Simulation summary

Si(111), with one F on each top Si atom, surface F atom (bonded to Si, and to Zr of the adsorbate; level with the adsorbate-free surface's top heavy atom) beside reacted ZrCl4 (split into Cl3FZr (with F from the slab, on F) and Cl (on Si)), coverage 0.87 per nm²; r²SCAN ΔSCF on r²SCAN+rVV10 geometries (remark: its lab check passed, but had no case like this; an idealized termination; other products may be lower); F 1s binding energy (referenced to the vacuum level of the adsorbate-free surface, calibrated to one measured line) 692.47 eV